We ran B3LYP-D4/C-PCM with no outer waters on aqueous [B(H3SiO4)(OH)2] (trigonal planar, singlet, ligand bound by 1 O, protonated at O ×3; ligand, in any protonation state: silicate) and found that its O-H bond length of the most positive H is 0.969 Å, its zero-point energy is 213.3 kJ/mol and its coordination number of B is 3. When the reaction [C2H3O2]* + Ta(NMe2)5 → NMe2* + [C2H3O2]Ta(NMe2)4* (Ta(NMe2)5 = pentakis(dimethylamido)tantalum) at a full inhibitor layer of acetic acid (bound by AcOH → C2H3O2* + ½ H2; 7.4 per nm²), less one molecule per cell, on clean W(110) (in-plane cell area 1.48 nm², pressure of the gas 10 Pa) is calculated with transition-state theory on r2SCAN+rVV10 (remark: not checked against measurements; from a constrained structure, not a true saddle; with estimated vibrations), the log10 of the prefactor of the reaction from the adsorbed state in s⁻¹ (250 °C) is 9.6 and the log10 of the rate constant of the reaction from the adsorbed state in s⁻¹ (250 °C) is -68.0. When the Cd + Ba system (two neutral atoms in free space) (lowest-energy electronic solution found, classical scattering integral over the repulsive part of the pair potential, energy as ECM) is calculated with scalar-relativistic Hartree-Fock (remark: not checked against measurements), the momentum-transfer cross section (at 100 eV) is 5.78 Å², the momentum-transfer cross section (at 300 eV) is 3.67 Å², the momentum-transfer cross section (at 1000 eV) is 2.10 Å² and the momentum-transfer cross section (at 3000 eV) is 1.12 Å². When hydrolysis of the Si–N bond in the silicon nitride cluster model SiF₃-NH₂ by water in aqueous solution (associative pathway in pure water, 3 extra explicit H2O) is calculated with ωB97M-V/SMD//B3LYP-D4 (remark: this method missed its lab check), the electronic energy of the reactant complex relative to the separated reactants is -19.5 kJ/mol, the electronic energy of the first intermediate relative to the separated reactants (adduct) is -45.8 kJ/mol, the electronic energy of the second transition state relative to the separated reactants (H transfer) is -31.7 kJ/mol, the electronic energy of the second intermediate relative to the separated reactants (adduct) is -48.2 kJ/mol, the electronic energy of the third transition state relative to the separated reactants (2 H transfers) is -42.5 kJ/mol and the electronic energy of the third intermediate relative to the separated reactants (adduct) is -105.3 kJ/mol.